{"compound": "cubic Ti3MgN", "space_group": "Pm-3m, No. 221", "method": "GGA-PBEsol", "volume [Å³/atom]": 14.3}
{"compound": "Sc2InGaO6", "space_group": "P-3m1", "system": "-1% uniaxial strain along [0001]", "method": "GGA-PBEsol", "volume [Å³/atom]": 12.0}